| Compound | Symmetry | Method | Remark | Result |
|---|---|---|---|---|
| film of Mo on InP(110) | - | DFT (r2SCAN) | - | interface energy 1.17 J/m² |
| tetragonal MgF2(100)/cubic Mg3NF3(100) | - | r²SCAN+rVV10 with HSE06 band edges | - | valence offset (film less substrate) -3.66 eV; conduction offset (film less substrate) 0.487 eV |
| cubic Gd3Ga5O12(110) with a cubic InP(110) overlayer | - | r²SCAN+rVV10 | - | work of separation 1.15 J/m²; shortest distance across 2.14 Å; interface dipole 1.29 eV |
| rhombohedral SnSb2Te4(0001) with a CrB-type TaB(001) overlayer | - | r²SCAN+rVV10 | - | shortest distance across 2.28 Å; interface dipole -0.731 eV |
| P21/c MoO2(100) on C2/m Ca3V2O8(100), fit 2 | - | r²SCAN+rVV10 | this method failed a lab check: work of separation | work of separation 0.932 J/m² |
| tetragonal Sr4As2O(001)/monoclinic HfZrO4(001) [ferroelectric hafnia (100)] | - | r²SCAN+rVV10 with HSE06 band edges | - | valence offset (film less substrate) 3.24 eV; conduction offset (film less substrate) -0.732 eV |
| tetragonal TiAl3(101)/orthorhombic InSbS3(001) interface | - | r²SCAN+rVV10 with HSE06 band edges | this method failed a lab check: a barrier's change between two metals on one substrate | electron barrier -0.0624 eV; hole barrier 2.21 eV |
| CdSb-type ZnAs(100) with an orthorhombic Gd3NbO7(010) overlayer | - | r²SCAN+rVV10 | - | work of separation 1.08 J/m²; shortest distance across 2.02 Å; interface dipole -0.689 eV |
| In0.5Al0.1875Ga0.3125P/Al0.8125Ga0.1875As0.25P0.75 interface, (001) orientation, at the in-plane lattice constant of GaAs | - | HSE06+SOC | - | electron barrier from the first layer into the second -0.378 eV; hole barrier from the first layer into the second 0.0764 eV; computed first layer's gap 2.16 eV; computed second layer's gap 1.86 eV |
| cubic SrTiO3(110)/CaFe2O4-type SrIn2O4(001) | - | r²SCAN+rVV10 with HSE06 band edges | - | valence offset (film less substrate) 0.0507 eV; conduction offset (film less substrate) -0.102 eV |
| CaCu6Ge2 | P4/mmm | DFT (r2SCAN) | - | shear modulus 45 GPa; Young's modulus 119 GPa |
| orthorhombic KAs(001)/tetragonal Sr3SiO5(101) | - | r²SCAN+rVV10 with HSE06 band edges | - | valence offset (film less substrate) 2.80 eV; conduction offset (film less substrate) -1.46 eV |
| cubic Ho2O3(110)/monoclinic Ga2Se3(010) | - | r²SCAN+rVV10 with HSE06 band edges | 4f levels left out | valence offset (film less substrate) -2.55 eV; conduction offset (film less substrate) 0.935 eV |
| hexagonal Dy3Hg3Pd2 | P-62m | DFT (r2SCAN) | - | bulk modulus 83 GPa |
| tetragonal ZnP2(001) with an orthorhombic Sr3P4(110) overlayer | - | r²SCAN+rVV10 | - | work of separation 0.765 J/m²; shortest distance across 2.33 Å; interface dipole -1.23 eV |
| hexagonal CaAgP(10-10) with a hexagonal Ti2AlC(0001) overlayer | - | r²SCAN+rVV10 | - | shortest distance across 2.52 Å; interface dipole 1.38 eV |